According to HSE06, V$_2$Bi$_{24}$O$_{41}$ [C2, no. 5] has a calculated electronic band gap E$_g$ with SOC included of 2.57 eV.
According to the study of a defect (r2SCAN, against HSE06's band edges), interstitial hydrogen (H$_{i}$) in beta-silicon triboride has a ΔH$_f$ of the defect at E$_F$ = E$_{VBM}$ + E$_g$/2 in its most favorable growth limit of 1.41 eV.
According to r2SCAN, Sn$_4$B$_2$O$_{11}$ [P$\bar{1}$, no. 2] has a shear modulus G of 70 GPa and a Young's modulus (Y) of 184 GPa.
At the r2SCAN level, the GaAgSc$_2$(111) surface [Fm$\bar{3}$m, no. 225] shows a work function of 3.24 eV.
According to r2SCAN, Pt$_7$Mn$_8$Si [I4/mmm, no. 139] has a compression modulus of 166 GPa.
At the r2SCAN+rVV10 level, TiTl$_4$O$_4$ [P4$_2$/n, no. 86] shows a formation energy per atom of -1.55 eV per atom.
At the r2SCAN level, IrSr$_2$LiO$_6$ [I4/m, no. 87] shows a decomposition energy per O$_2$ released of 0.94 eV per molecule and a first-step weight loss due to O$_2$ release of 1.9 %.
According to r2SCAN+D4, NbTeSeBr$_2$ [P$\bar{1}$, no. 2] has a mass density of 5.32 g/cm3.
At the r2SCAN+rVV10 level, Sn$_2$NaKO$_3$ [P2$_1$3, no. 198] shows a magnetic moment of 0.00 μB per atom.
According to HSE06, TiV4MoO9 [P-1] has a magnetic moment of 0.00 μB per atom.
At the r2SCAN level, Mn2Co3Sb4 [P42/m] shows a volume of 19.3 Å³ per atom.
At the r2SCAN+rVV10 level, the CdTb$_2$Te$_4$(111) surface [Fd$\bar{3}$m, no. 227] shows an E$_{surf}$ of 0.59 J m⁻².
According to r2SCAN, VPd2 [Immm] has a maximum magnetic moment on an individual atom of 1.57 μB, a volume magnetization μ$_{0M}$ of 0.00 T, an absolute DOS spin polarization at E$_F$ of 0.00 % and a ferromagnetic stabilization energy relative to the lowest competing magnetic order of -121 meV per magnetic atom.
According to r2SCAN+rVV10, the (10-10) surface of wurtzite BeSe [P63mc] (atoms: relaxed in HSE06, against: CdTe) has a semilocal IP of 6.11 eV and an electron affinity (semilocal DFT) of 2.47 eV.
At the r2SCAN level, Li2YSiN3 [C2/m] shows a mass density of 3.65 g/cm3, a decomposition energy (negative if stable) of 77 meV atom⁻¹ and a cohesive energy of the solid of 5.04 eV per atom.
According to r2SCAN+rVV10, CsRb5Mg5Br2Cl14 [I4mm] has a magnetic moment of 0.00 μB per atom.
According to the study of a defect (r2SCAN, against HSE06's band edges), an oxygen vacancy (V$_{O}$) in YLuO$_3$ [R$\bar{3}$, no. 148] has a ΔH$_f$ of the defect at E$_F$ = E$_{VBM}$ + E$_g$/2 in its most favorable growth limit of -0.63 eV.
At the r2SCAN level, titanium diberyllide (TiBe$_2$) [P6/mmm, no. 191] shows a volume of 11.4 Å³ per atom.
At the r2SCAN level, CuZn4S4Cl [P213] shows a compression modulus of 67 GPa.
According to r2SCAN, Sc$_2$AsSe [R$\bar{3}$m, no. 166] has a magnetic moment of 0.00 μB per atom.
According to r2SCAN+U, a neutral oxygen vacancy (V$_{O}$) in CrLiSiO$_4$ [Imma, no. 74] has a ΔM$_{tot}$ per vacancy of 0.00 μB.
According to r2SCAN+D4, BiSbSe2S [P-6m2] has a formation energy per atom of -0.34 eV per atom.
At the HSE06 level, ordered Cs$_{0.5}$K$_{0.5}$CuTe$_{0.5}$S$_{0.5}$ [Pmmn, no. 59] shows a calculated minimum vertical gap between the valence and conduction bands of 2.48 eV.
According to r2SCAN, SnZnRu [Cmcm, no. 63] has a formation energy per atom of -0.02 eV per atom.